DFT results

the reaction Al(CH3)Br* → AlBr* + CH3* on Al-terminated Al3Ti(110)
functional: harmonic transition-state theory on rev-vdW-DF2
remark: this method missed its lab check on barriers
lg(k_fwd/s⁻¹) at 200 °C: 7.5
lg(k_fwd/s⁻¹) at 300 °C: 8.3
lg(k_fwd/s⁻¹) at 400 °C: 8.9
300 °C reverse rate constant per site at unit coverages, log10(k/s⁻¹): 12.3

reaction Ru(cod)(CO)3* → Ru(cod)(CO)2* + CO* on Ru(0001), cod: 1,5-cyclooctadiene
functional: harmonic transition-state theory on r²SCAN+rVV10//rev-vdW-DF2
remark: the same calculation in rev-vdW-DF2 missed its lab check on barriers; a ligand is bound by another atom than usual; the saddle is mainly another motion than the bond's breaking
lg(k_fwd/s⁻¹) at 200 °C: 12.2
lg(k_fwd/s⁻¹) at 300 °C: 12.4
lg(k_fwd/s⁻¹) at 400 °C: 12.6

dissociation of adsorbed CH₃CH into adsorbed CH₂CH and H on the Co/Si-terminated CoSi(100) surface
functional: harmonic transition-state theory on r²SCAN+rVV10//rev-vdW-DF2
remark: the same calculation in rev-vdW-DF2 missed its lab check on barriers; the slab's lower magnetic state isn't used
lg(k_fwd/s⁻¹) at 200 °C: 10.9
lg(k_fwd/s⁻¹) at 300 °C: 11.4
lg(k_fwd/s⁻¹) at 400 °C: 11.7
300 °C reverse rate constant per site at unit coverages, log10(k/s⁻¹): 10.3

Rh(cyclo[C(CH₂)CHCHCHCH])(chd)* → Rh(chd)* + cyclo[C(CH₂)CHCHCHCH]* on Rh(111), chd: 1,3-cyclohexadiene
functional: harmonic transition-state theory on r²SCAN+rVV10//rev-vdW-DF2
remark: the same calculation in rev-vdW-DF2 missed its lab check on barriers; no saddle, as the path falls straight to the products; the slab's lower magnetic state isn't used
lg(k_fwd/s⁻¹) at 200 °C: 10.8
lg(k_fwd/s⁻¹) at 300 °C: 11.1
lg(k_fwd/s⁻¹) at 400 °C: 11.4
300 °C reverse rate constant per site at unit coverages, log10(k/s⁻¹): 8.3

bond scission of adsorbed CH₂CC(O)CCHCHC that gives CHCC(O)CCHCHC* and H* on iridium (111)
functional: harmonic transition-state theory on rev-vdW-DF2
remark: this method missed its lab check on barriers
lg(k_fwd/s⁻¹) at 200 °C: 9.1
lg(k_fwd/s⁻¹) at 300 °C: 9.8
lg(k_fwd/s⁻¹) at 400 °C: 10.3
300 °C reverse rate constant per site at unit coverages, log10(k/s⁻¹): 7.2

splitting of CH₃* into CH₂* and H* on the (110) face of molybdenum already carrying 7.1 CH₃ per square nanometer, slab area 1.12 × 10⁻¹⁴ cm² per cell
functional: harmonic transition-state theory on RPBE//rev-vdW-DF2
lg(k_fwd/s⁻¹) at 200 °C: 7.7
lg(k_fwd/s⁻¹) at 300 °C: 8.6
lg(k_fwd/s⁻¹) at 400 °C: 9.3

splitting of chemisorbed SiClF₂ into adsorbed SiF₂ and a chlorine adatom on Si-terminated CoSi₂(111)
functional: harmonic transition-state theory on RPBE//rev-vdW-DF2
lg(k_fwd/s⁻¹) at 200 °C: 7.4
lg(k_fwd/s⁻¹) at 300 °C: 8.3
lg(k_fwd/s⁻¹) at 400 °C: 9.0
300 °C reverse rate constant per site at unit coverages, log10(k/s⁻¹): 11.0

the reaction SiF3* → SiF2* + F* on W(110)
functional: harmonic transition-state theory on rev-vdW-DF2
remark: this method missed its lab check on barriers
lg(k_fwd/s⁻¹) at 200 °C: 6.7
lg(k_fwd/s⁻¹) at 300 °C: 7.8
lg(k_fwd/s⁻¹) at 400 °C: 8.5
300 °C reverse rate constant per site at unit coverages, log10(k/s⁻¹): 9.4

SiHF(a) → SiH(a) + F(a) step on the C49-TiSi₂(021) slab terminated by Si (bulk cell with a < c < b)
functional: harmonic transition-state theory on r²SCAN+rVV10//rev-vdW-DF2
remark: the same calculation in rev-vdW-DF2 missed its lab check on barriers
lg(k_fwd/s⁻¹) at 200 °C: 5.2
lg(k_fwd/s⁻¹) at 300 °C: 6.5
lg(k_fwd/s⁻¹) at 400 °C: 7.5
300 °C reverse rate constant per site at unit coverages, log10(k/s⁻¹): 4.0

splitting of chemisorbed SiCl₂I₂ into adsorbed SiCl₂I and an iodine adatom on Si-terminated NbSi₂(101̄2)
functional: harmonic transition-state theory on r²SCAN+rVV10//rev-vdW-DF2
remark: the same calculation in rev-vdW-DF2 missed its lab check on barriers; the saddle is mainly another motion than the bond's breaking
lg(k_fwd/s⁻¹) at 200 °C: 10.3
lg(k_fwd/s⁻¹) at 300 °C: 10.7
lg(k_fwd/s⁻¹) at 400 °C: 10.9
300 °C reverse rate constant per site at unit coverages, log10(k/s⁻¹): -3.9
log10 of the reactive sticking coefficient at 300 °C: -1.0

the reaction (CH3)2NNH2* → N(CH3)2* + NH2* on N/Ti-terminated TiN(100)
functional: harmonic transition-state theory on r²SCAN+rVV10//rev-vdW-DF2
remark: the same calculation in rev-vdW-DF2 missed its lab check on barriers
lg(k_fwd/s⁻¹) at 200 °C: 9.1
lg(k_fwd/s⁻¹) at 300 °C: 9.8
lg(k_fwd/s⁻¹) at 400 °C: 10.3
300 °C reverse rate constant per site at unit coverages, log10(k/s⁻¹): -7.4
log10 of the reactive sticking coefficient at 300 °C: 0.0

reaction Mo((CH3)3CN)2* → Mo((CH3)3CN)* + (CH3)3CN* on Si-terminated hexagonal MoSi2(10-11)
functional: harmonic transition-state theory on rev-vdW-DF2
remark: this method missed its lab check on barriers
lg(k_fwd/s⁻¹) at 200 °C: 6.5
lg(k_fwd/s⁻¹) at 300 °C: 7.7
lg(k_fwd/s⁻¹) at 400 °C: 8.5
300 °C reverse rate constant per site at unit coverages, log10(k/s⁻¹): 3.5

the reaction dmap* → CH3N(CH3)CH2C(CH3)O* + H* on Al/Ni-terminated NiAl(110), dmap: 1-dimethylamino-2-propoxide
functional: harmonic transition-state theory on r²SCAN+rVV10//rev-vdW-DF2
remark: the same calculation in rev-vdW-DF2 missed its lab check on barriers
lg(k_fwd/s⁻¹) at 200 °C: 1.7
lg(k_fwd/s⁻¹) at 300 °C: 3.7
lg(k_fwd/s⁻¹) at 400 °C: 5.1
300 °C reverse rate constant per site at unit coverages, log10(k/s⁻¹): 7.1

the reaction SiH3F* → SiH2F* + H* on Si-terminated tetragonal WSi2(112)
functional: harmonic transition-state theory on r²SCAN+rVV10//rev-vdW-DF2
remark: the same calculation in rev-vdW-DF2 missed its lab check on barriers
lg(k_fwd/s⁻¹) at 200 °C: 9.4
lg(k_fwd/s⁻¹) at 300 °C: 9.7
lg(k_fwd/s⁻¹) at 400 °C: 9.9
300 °C reverse rate constant per site at unit coverages, log10(k/s⁻¹): -0.7
log10 of the reactive sticking coefficient at 300 °C: -2.7

splitting of chemisorbed SiH₃Cl into adsorbed SiH₃ and a chlorine adatom on Si-terminated TaSi₂(101̄2)
functional: harmonic transition-state theory on RPBE//rev-vdW-DF2
remark: it probably has a faster way to split
lg(k_fwd/s⁻¹) at 200 °C: 9.7
lg(k_fwd/s⁻¹) at 300 °C: 10.2
lg(k_fwd/s⁻¹) at 400 °C: 10.5
300 °C reverse rate constant per site at unit coverages, log10(k/s⁻¹): 6.8
log10 of the reactive sticking coefficient at 300 °C: -5.1

the reaction Ta(CH3CH(CH2)CH3)Br4* + H* → TaBr4* + CH3CH(CH3)CH3* on Al-terminated Al3Ta(110)
functional: harmonic transition-state theory on optB88-vdW//rev-vdW-DF2
remark: the same calculation in rev-vdW-DF2 missed its lab check on barriers
log10 of the forward rate coefficient in s⁻¹ per surface site at 200 °C, for unit coverages of the reactants: 8.6
log10 of the forward rate coefficient in s⁻¹ per surface site at 300 °C, for unit coverages of the reactants: 9.5
log10 of the forward rate coefficient in s⁻¹ per surface site at 400 °C, for unit coverages of the reactants: 10.1
300 °C reverse rate constant per site at unit coverages, log10(k/s⁻¹): -6.6

surface reaction CH₃NH₂_ads → CH₃_ads + NH₂_ads on Mo₃Si(110), Si termination
functional: harmonic transition-state theory on RPBE//rev-vdW-DF2
lg(k_fwd/s⁻¹) at 200 °C: -8.4
lg(k_fwd/s⁻¹) at 300 °C: -4.6
lg(k_fwd/s⁻¹) at 400 °C: -1.9
300 °C reverse rate constant per site at unit coverages, log10(k/s⁻¹): -10.3
log10 of the reactive sticking coefficient at 300 °C: -16.9

surface reaction CHNH₂_ads → NH₂_ads + CH_ads on RuAl(100), Al termination
functional: harmonic transition-state theory on optB88-vdW//rev-vdW-DF2
remark: the same calculation in rev-vdW-DF2 missed its lab check on barriers
lg(k_fwd/s⁻¹) at 200 °C: 8.0
lg(k_fwd/s⁻¹) at 300 °C: 9.0
lg(k_fwd/s⁻¹) at 400 °C: 9.7
300 °C reverse rate constant per site at unit coverages, log10(k/s⁻¹): 0.4

dissociation of adsorbed CH₃N into adsorbed CH₂N and an adsorbed H atom on Si-terminated PtSi(011) (axes b < a < c)
functional: harmonic transition-state theory on r²SCAN+rVV10//rev-vdW-DF2
remark: the same calculation in rev-vdW-DF2 missed its lab check on barriers; the surface itself rearranges
lg(k_fwd/s⁻¹) at 200 °C: 9.1
lg(k_fwd/s⁻¹) at 300 °C: 9.7
lg(k_fwd/s⁻¹) at 400 °C: 10.2

the reaction Ta(NH2)(HF)F4* → Ta(NH2)F4* + HF* on N-terminated ε-TaN(10-11)
functional: harmonic transition-state theory on optB88-vdW//rev-vdW-DF2
remark: the same calculation in rev-vdW-DF2 missed its lab check on barriers; the barrier may be far too high, as the path may not begin at the reactant's lowest pose; no saddle, as the path falls straight to the products; a reactant or product has no intact minimum
lg(k_fwd/s⁻¹) at 200 °C: 3.4
lg(k_fwd/s⁻¹) at 300 °C: 5.2
lg(k_fwd/s⁻¹) at 400 °C: 6.5

the reaction AlH(CH3)I* → AlHI* + CH3* on Al-terminated γ-TiAl(110)
functional: harmonic transition-state theory on rev-vdW-DF2
remark: this method missed its lab check on barriers
lg(k_fwd/s⁻¹) at 200 °C: 8.3
lg(k_fwd/s⁻¹) at 300 °C: 9.0
lg(k_fwd/s⁻¹) at 400 °C: 9.5
300 °C reverse rate constant per site at unit coverages, log10(k/s⁻¹): 11.6
log10 of the reactive sticking coefficient at 300 °C: 0.0

the reaction Rh(CH3CH(CH2)CH3)(CO)2* + H* → Rh(CO)2* + CH3CH(CH3)CH3* on Al/Rh-terminated RhAl(110)
functional: harmonic transition-state theory on optB88-vdW//rev-vdW-DF2
remark: the same calculation in rev-vdW-DF2 missed its lab check on barriers
log10 of the forward rate coefficient in s⁻¹ per surface site at 200 °C, for unit coverages of the reactants: 5.7
log10 of the forward rate coefficient in s⁻¹ per surface site at 300 °C, for unit coverages of the reactants: 7.0
log10 of the forward rate coefficient in s⁻¹ per surface site at 400 °C, for unit coverages of the reactants: 7.9
300 °C reverse rate constant per site at unit coverages, log10(k/s⁻¹): 0.4

MoO(NH₂)Cl* → MoO(HCl)(NH)* on the Mo/N-terminated β-Mo₂N(001) surface
functional: harmonic transition-state theory on rev-vdW-DF2
remark: this method missed its lab check on barriers
lg(k_fwd/s⁻¹) at 200 °C: -16.1
lg(k_fwd/s⁻¹) at 300 °C: -10.8
lg(k_fwd/s⁻¹) at 400 °C: -7.0
log10 k_b(300 °C) in s⁻¹, backward reaction: 3.0

surface step SiClOC(CH₃)(CHC(CH₃)(O))* → SiOC(CH₃)(CHC(CH₃)(O))* + Cl* on the Si-terminated NiSi₂(111) surface
functional: harmonic transition-state theory on optB88-vdW//rev-vdW-DF2
remark: the same calculation in rev-vdW-DF2 missed its lab check on barriers
lg(k_fwd/s⁻¹) at 200 °C: 5.9
lg(k_fwd/s⁻¹) at 300 °C: 7.1
lg(k_fwd/s⁻¹) at 400 °C: 8.0
300 °C reverse rate constant per site at unit coverages, log10(k/s⁻¹): 6.0

the reaction Cu(CH3NC(CH3)NCH2)* → Cu* + CH3NC(CH3)NCH2* on Al-terminated θ-CuAl2(001)
functional: harmonic transition-state theory on r²SCAN+rVV10//rev-vdW-DF2
remark: the same calculation in rev-vdW-DF2 missed its lab check on barriers; no saddle, as the path falls straight to the products
lg(k_fwd/s⁻¹) at 200 °C: 9.9
lg(k_fwd/s⁻¹) at 300 °C: 10.3
lg(k_fwd/s⁻¹) at 400 °C: 10.5

the reaction CHCHO* → C2H2* + O* on Ni(111)
functional: harmonic transition-state theory on rev-vdW-DF2
remark: this method missed its lab check on barriers
lg(k_fwd/s⁻¹) at 200 °C: 3.0
lg(k_fwd/s⁻¹) at 300 °C: 4.7
lg(k_fwd/s⁻¹) at 400 °C: 5.8
300 °C reverse rate constant per site at unit coverages, log10(k/s⁻¹): -1.6

scission of surface-bound CH₂N(CH₂)CHC(CH₂)O into surface-bound CH₂NCHC(CH₂)O and CH₂ on Cu(111)
functional: harmonic transition-state theory on r²SCAN+rVV10//rev-vdW-DF2
remark: the same calculation in rev-vdW-DF2 missed its lab check on barriers
lg(k_fwd/s⁻¹) at 200 °C: 1.3
lg(k_fwd/s⁻¹) at 300 °C: 3.5
lg(k_fwd/s⁻¹) at 400 °C: 5.1
300 °C reverse rate constant per site at unit coverages, log10(k/s⁻¹): 5.0

reaction SiH₂I(a) → SiH₂(a) + I(a) on δ-Ni₂Si(100), Ni termination, b < a < c axis convention
functional: harmonic transition-state theory on r²SCAN+rVV10//rev-vdW-DF2
remark: the same calculation in rev-vdW-DF2 missed its lab check on barriers; a pose with a barely broken bond is lower
lg(k_fwd/s⁻¹) at 200 °C: 7.5
lg(k_fwd/s⁻¹) at 300 °C: 8.4
lg(k_fwd/s⁻¹) at 400 °C: 9.1

reaction Ir(EtCp)* → Ir(cyclo[C(CHCH3)CHCHCHCH])* + H* on Si-terminated IrSi(011) (axes b < a < c)
functional: harmonic transition-state theory on r²SCAN+rVV10//rev-vdW-DF2
remark: the same calculation in rev-vdW-DF2 missed its lab check on barriers; the barrier may be too low, as DFT didn't follow the whole path
lg(k_fwd/s⁻¹) at 200 °C: 3.2
lg(k_fwd/s⁻¹) at 300 °C: 4.9
lg(k_fwd/s⁻¹) at 400 °C: 6.1
300 °C reverse rate constant per site at unit coverages, log10(k/s⁻¹): 1.9

CH₂NH₂* decomposition to CH₂* and NH₂* over the Si-terminated (210) facet of HfSi (lattice parameters ordered b < c < a)
functional: harmonic transition-state theory on r²SCAN+rVV10//rev-vdW-DF2
remark: the same calculation in rev-vdW-DF2 missed its lab check on barriers
lg(k_fwd/s⁻¹) at 200 °C: 3.2
lg(k_fwd/s⁻¹) at 300 °C: 5.0
lg(k_fwd/s⁻¹) at 400 °C: 6.3
300 °C reverse rate constant per site at unit coverages, log10(k/s⁻¹): -3.3